DFT results

1. (101)-oriented α-cristobalite SiO2 with a single-silanol surface concentration of 4.9 × 10¹⁴ cm⁻², intact adsorbed acetylacetone (enol), 0.61 nm⁻² coverage: r2SCAN on r2SCAN+rVV10 geometries ΔE_vac relative to the adsorbate-free surface -0.43 eV
2. hydroxyl-covered (0001) face of alpha-Al2O3 bearing 15.3 bridged OH groups per square nanometre, adsorbed product of the step (O)2AlMe* + H2O → (O)2Al(OH)* + CH4 (earlier: AlMe3 monomer binds at O-H and loses Me as CH4, then the grafted group loses Me as CH4 to another O-H), 0.73 nm⁻² coverage: r2SCAN on r2SCAN+rVV10 geometries (remark: the product may have lower forms) ΔE_vac relative to the adsorbate-free surface 0.42 eV
3. Cl-terminated Si(100)-(2×1) (one Cl per dimer atom), intact adsorbed BuNH2, 0.85 nm⁻² coverage: r2SCAN on r2SCAN+rVV10 geometries ΔE_vac relative to the adsorbate-free surface -0.99 eV
4. hydroxylated monoclinic HfO2(-111), with 2.3 terminal OH and 2.3 bridging OH per nm², adsorbed product of the step O-H* + MoOCl4 → O-MoOCl3* + HCl, coverage 0.76 per nm²: r2SCAN on r2SCAN+rVV10 geometries (remark: the product may have lower forms) ΔE_vac relative to the adsorbate-free surface 0.67 eV
5. β-Si3N4(0001) (6.0 NH2/nm², 6.0 NH/nm²), adsorbed product of the step N-H* + GaMe3 → N-GaMe2* + CH4, 0.67 nm⁻² coverage: r2SCAN on r2SCAN+rVV10 geometries (remark: the product may have lower forms) ΔE_vac relative to the adsorbate-free surface 0.11 eV
6. InGaZnO4 (amorphous, bare surface), intact adsorbed CoCp(CO)2, 0.86 nm⁻² coverage: r2SCAN on r2SCAN+rVV10 geometries (remark: one small patch, and a learned potential made the glass; a bond of the surface opens) ΔE_vac relative to the adsorbate-free surface -0.76 eV